With rev-vdW-DF2//r²SCAN+rVV10, we obtain for the reaction O-WF5* + N2H4 → O-WF4(NHNH2)* + HF (co-reactant's ligand exchange; following O-H* + WF6 → O-WF5* + HF; the grafted W is bonded to one O of the surface) on hydroxylated (101) surface of α-cristobalite SiO₂, 4.9 OH nm⁻², all single silanols (surface supercell of 1.63 nm²) (remark: r2SCAN+rVV10 missed its lab check on barriers; a higher saddle may lie on the way; a lower path may exist) an Ea from the adsorbed state of 1.35 eV, a ΔETS with reactants at infinite separation as reference of 0.42 eV and a reverse barrier height with respect to the products in their adsorbed state of 0.32 eV.
With HSE06-D3(BJ)//r²SCAN+rVV10, we obtain for the etch step (*Ge)2(*GeI)GeI + H2O(g) + H2O(g) → (*Ge)2(*GeI)Ge(OH) + HI(g) + H2O(g) (H2O replacing I, with a second H2O as the proton's relay) on Ge(100)-(2×1) slab fully I-capped at the dimers, one I per dimer atom (cell area 1.28 nm²) (remark: r2SCAN+rVV10 missed its lab check on barriers; the saddle covers only part of the step) an Ea from the adsorbed state of 1.04 eV, a saddle-point energy relative to the separated reactants of 0.47 eV, a reverse barrier from an intermediate of 0.61 eV and an overall activation barrier including product desorption (maximum energy increase from any state to a subsequent one) of 1.52 eV.
Calculations on the etch step SOCl2(g) → Cl (on 1 Si) + SOCl (on 1 Si) (SOCl2 breaking its S-Cl bond) on bare Si(111), with adatoms and rest atoms (2×2) (1.54 nm² cell) with r²SCAN+rVV10 (remark: not checked against measurements; no saddle was found; the barrier from the intact adsorbed state is unknown) yield an activation barrier from the start of the path of 0.00 eV.
With rev-vdW-DF2//r²SCAN+rVV10, we obtain for the reaction GaCl2* + H* → GaCl* + HCl(g) (elimination from an adsorbed fragment; the group's Cl leaves with the other site's H) at two bonded surface atoms (In-H and N-GaCl2) on otherwise clean (101̄0)-oriented InN surface (surface supercell of 1.61 nm²) (remark: not checked against measurements; the products lie above the transition state; the saddle covers only part of the step; the surface rearranged as it relaxed) a reaction barrier of 0.31 eV and an effective energy barrier including the desorption step (largest climb from any state to any later state) of 1.66 eV.
Calculations on the etch step (*N)Si(OH)3 + H2O(g) → *NH + Si(OH)4(g) (H2O breaking the last Si-N back bond, with a neighbouring group of the surface as the proton's relay; once the site has reacted with 2 H2O) on a-Si₃N₄ with 4.3 NH₂/nm² and 4.3 NH/nm² (scission of the 1.71 Å bond at the Si with starting bonds Si-O 1.63, 1.64, 1.64 Å and Si-N 1.71 Å, in-plane cell area 1.16 nm²) with HSE06-D3(BJ)//r²SCAN+rVV10 (remark: r2SCAN+rVV10 missed its lab check on barriers; a lower path may exist; its edge-sharing tetrahedra may be unusually reactive; one patch of a glass that a learned potential made; one site of one small amorphous model; the surface is metastable, as it has a lower form) yield an Ea (from the adsorbed state) of 3.86 eV, a saddle-point energy relative to the separated-reactant asymptote of 3.25 eV and an energy barrier for the back reaction from the adsorbed product complex of 3.55 eV.
Calculations on the reaction CH3* + H* → CH4(g) (recombinative desorption) at two top atoms that face each other across a trough (Si-CH3 and Ge-H) on silicon (110) passivated with hydrogen except at the sites involved (simulation cell of area 1.25 nm²) with r²SCAN+rVV10 (remark: this method missed its lab check on barriers) yield a forward activation energy Ea (from the initial state) of 2.56 eV and a back-reaction barrier from the surface-bound products of 0.92 eV.
With RPBE//r²SCAN+rVV10, we obtain for the etch step (*N)(*O)2Si(OH) + H2O(g) → (*O)2Si(OH)2 + *NH (H2O breaking the Si-N back bond, with a neighbouring group of the surface as the proton's relay) on non-crystalline Si₂N₂O with functional groups at areal densities of 1.7 nm⁻² (NH₂), 3.4 nm⁻² (OH) and 3.4 nm⁻² (NH) (scission of the 1.71 Å bond at the Si with starting bonds Si-O 1.62, 1.63, 1.63 Å and Si-N 1.71 Å, in-plane cell area 1.18 nm²) (remark: r2SCAN+rVV10 missed its lab check on barriers; a higher saddle may lie on the way; a lower path may exist; its edge-sharing tetrahedra may be unusually reactive; one patch of a glass that a learned potential made; one site of one small amorphous model; the surface is metastable, as it has a lower form) an Ea (from the adsorbed state) of 1.23 eV, a saddle-point energy relative to the separated-reactant asymptote of 0.80 eV and an Ea,rev of 0.37 eV.
With HSE06-D3(BJ)//r²SCAN+rVV10, we obtain for the ligand transfer F* + AlCl(CH3)2 → Cl* + AlF(CH3)2, which hands Cl to the added Zr atom (originally bonded to 6 F; already with 2 Cl in place of as many F) on β-ZrF₄(100) with one extra ZrF₄ unit (cell area 1.54 nm²) (remark: r2SCAN+rVV10 missed its lab check on barriers; a higher saddle may lie on the way; a lower path may exist; the barrier may be largely the molecule's release from another site) an Ea from the adsorbed state of 1.15 eV, a saddle-point energy relative to the separated reactants of -0.52 eV, an energy barrier of the back reaction from the adsorbed products of 0.46 eV and an overall activation barrier including product desorption (maximum energy increase from any state to a subsequent one) of 1.79 eV.
Calculations on the etch step (*C)2Si(OH)2 + H2O(g) + H2O(g) → (*C)Si(OH)3 + *CH + H2O(g) (H2O breaking the Si-C back bond, with a second H2O as the proton's relay; once the site has reacted with 1 H2O) on 4H-SiC(0001), with one H on each top Si atom (0.98 nm² cell) with HSE06-D3(BJ)//r²SCAN+rVV10 (remark: r2SCAN+rVV10 missed its lab check on barriers; a higher saddle may lie on the way; on the hexagonally stacked one of this polytype's two terraces) yield an Ea (from the adsorbed state) of 2.87 eV, a saddle-point energy relative to the separated-reactant asymptote of 1.90 eV and an energy barrier for the back reaction from the adsorbed product complex of 2.80 eV.
Calculations on the reaction O-HfCl3* + H2O → O-HfCl2(OH)* + HCl (co-reactant's ligand exchange; following O-H* + HfCl4 → O-HfCl3* + HCl; the grafted Hf is bonded to one O and two OH of the surface) on hydroxylated α-Al2O3(0001), with 15.3 bridging OH per nm² (1.37 nm² cell) with ωB97M-V//r²SCAN+rVV10 (remark: r2SCAN+rVV10 missed its lab check on barriers) yield an activation barrier, largest rise from a minimum to a saddle of 0.72 eV and a reverse barrier (largest rise from a minimum to a saddle) of 0.08 eV.
With HSE06-D3(BJ)//r²SCAN+rVV10, we obtain for the etch step *Zn + *OH + HF(g) + HF(g) → *Zn-F + HF(g) + H2O(g) (HF turning OH into H2O, with a second HF as the proton's relay) on hydroxylated wurtzite ZnO(10-10), with 3.0 terminal OH, 3.0 bridging OH and 3.0 H2O per nm² (1.34 nm² cell) (remark: not checked against measurements; a barrierless path may exist; a higher saddle may lie on the way; the saddle covers only a later part of the step) a ΔE‡ relative to the initial state of the path of 0.09 eV, a saddle-point energy relative to the separated-reactant asymptote of -1.34 eV and an overall Ea (max. rise from any state to a later one, incl. desorption) of 1.30 eV.
With RPBE//r²SCAN+rVV10, we obtain for the ligand transfer Cl* + HI → I* + HCl, which hands I to a top Mg atom (originally bonded to 5 Cl) on (101̄4)-oriented MgCl₂ surface (cell area 1.56 nm²) (remark: r2SCAN+rVV10 missed its lab check on barriers; a lower path may exist; the saddle may be that of another motion) an Ea from the adsorbed state of 0.72 eV, a saddle-point energy relative to the separated reactants of 0.75 eV and an energy barrier of the back reaction from the adsorbed products of 0.08 eV.